Task: estimate the B2GP-PLYP-D3(BJ)//ωB97X-D3(BJ) result for the gas-phase dissociative electron attachment e⁻ + C5F12 → n-C3F7⁻ + C2F5 (parent molecule: perfluoropentane) (remark: not checked against measurements).
Answer: thermochemical threshold at 0 K 1.62 eV

Q: What does DFT-r2SCAN give for an O atom (neighbours In at 2.11 Å (which has 4 O), In at 2.11 Å (5 O), In at 2.24 Å (5 O); 2.19 Å from the defect) at an O vacancy holding one H (charge 0; as H on metal; the missing O was bonded to 2 In, 1 Ga and 1 Zn; nearest metals Zn at 1.9 Å, In at 1.9 Å, Zn at 2.7 Å, In at 2.7 Å and In at 3.5 Å) in amorphous In-Ga-Zn-O (In:Ga:Zn = 4:1:1) (remark: a learned potential made the glass; it may ionize in a larger cell; this form is never the stable one in HSE06)?
A: The s contribution to the local spin moment in the PAW sphere is 0.006 electrons and the p-projected spin density integrated over the atomic PAW sphere is 0.093 electrons.

Task: estimate the r2SCAN on HSE06 geometries result for a complex of a substitutional Ga impurity at the Si site and H in an interstitial position (Ga_Si–Hᵢ) in low quartz (silicon(IV) oxide) (charge +1, spin 1/2, about C1 symmetry, nucleus: Ga with 4 O at 1.74 to 1.92 Å, part of the defect, 1.91 Å from the atom with the most spin) (remark: HSE06, which gave the structure, may spread the hole too far; the isotropic part lacks core polarization; in a test radical the isotropic part was over 25% off the all-electron value).
Answer: gallium-69 contact hyperfine constant -92.6 MHz and Ga-69 dipolar hyperfine constant A_dip (A∥ = A_iso + 2A_dip) 2.10 MHz

Task: estimate the rev-vdW-DF2 result for Mo(cyclo[CCHCHCHCH]) adsorbed on Mo(321) (remark: this method missed its lab check).
Answer: E_form (ref. Mo(s), CH₄(g), H₂(g)) 4.02 eV

Task: estimate the PBEsol on r2SCAN+rVV10 geometries result for the Mg–Hf pair replacing two host Ga atoms at the 180° domain wall lying in the (10-10) plane of wurtzite (P6_3mc) GaN (IDB* inversion domain boundary, zigzag, net defect charge 0e, x, y, z = (0.333, 0.667, 0) and (-0.333, 0.333, -0.5) in the nonpolar parent phase, one defect in every 99 Å² of boundary) (remark: not checked against measurements).
Answer: defect energy offset between the two domains, magnitude 0.023 eV

Q: What does ωB97M-V//ωB97X-D3(BJ) give for the fragmentation of gas-phase V(NH₂)₃⁺ to NH₂⁺ and neutral V(NH₂)₂ (remark: not checked against measurements)?
A: The ΔE of dissociation at 0 K is 7.47 eV.

Task: estimate the DD-RSH-CAM result for a substitutional Hf impurity at the Sc site (Hf_Sc) in cubic scandium sesquioxide (space group Ia-3, #206) (24d Wyckoff site with 6 oxygen neighbors, average site–O distance 2.12 Å) (remark: this charge state isn't settled).
Answer: nearest-neighbour Hf–O distance, charge state +1 2.06 angstrom, hafnium displacement from the lattice site in the +1 charge state 0.01 angstrom, nearest-neighbour Hf–O distance, charge state -1 2.06 angstrom and hafnium displacement from the lattice site in the -1 charge state 0.26 angstrom

Task: estimate the DFT-PBEsol result for the band of the Mo-Cl stretch of Cl bonded to Mo (mixed with the skeletal bend at Mo bonded to Cl and three O; one mode per cell) at the reacting site after the step O-H* + MoO2Cl2 → O-MoO2Cl* + HCl on dimerized Si(100)-(2×1) slab with one Si–OH and one Si–H bond per dimer (all Si–OH on the same side of the row) (lateral cell size 1.2 nm²) (remark: the product may have lower forms).
Answer: vibrational frequency in the harmonic approximation 420 cm⁻¹

Task: estimate the r2SCAN with semicore states result for an O atom (bonded to 2 Ga and 1 Zn at 1.84 to 2.05 Å) in amorphous In-Ga-Zn oxide (In:Ga:Zn = 1:3:2) (defect-free, quenched sample 4) (remark: such values missed their lab check; a learned potential made the glass).
Answer: ¹⁷O QCC (C_Q) 6.45 MHz

Task: estimate the r2SCAN+rVV10 result for initially bare α-MoO₃(010) with 3.1 × 10¹⁴ O atoms/cm² each replaced by 2 F (lateral cell area of 1.29 nm²) (remark: a rebuilt layer, which a real surface needn't reach; the slab may be too thin).
Answer: mean net Bader charge before modification, lifted surface Mo atoms bonded to 3 added F atoms 2.80 e, mean q_Bader(Mo) after modification, lifted surface Mo bonded to 3 added F atoms 2.99 e, Mo–O bond length before modification, averaged over the intact back bonds of raised surface Mo bonded to 3 added F 2.180 angstrom and ⟨d(Mo–O)⟩ after modification (unbroken back bonds, lifted surface Mo bound to 3 added F) 1.964 angstrom

Task: estimate the r2SCAN-D4//ωB97X-D3(BJ) result for the gas-phase dissociative ionization e⁻ + nBuOH → nPr + CH2OH⁺ + 2 e⁻ (parent molecule: 1-butanol).
Answer: thermochemical threshold at 0 K 10.98 eV

Task: estimate the HSE06 on r2SCAN geometries result for an O atom (bonded to 3 Ga at 1.84 to 1.90 Å) in glassy Ga₂O₃ (quenched, defect-free, sample ID 4) (remark: such values missed their lab check; a learned potential made the glass).
Answer: ¹⁷O QCC (C_Q) 6.31 MHz